When Sr4ScSbS4 (I4/m) is calculated with vdW-DF3-opt2, the computed energy gap is 0.83 eV.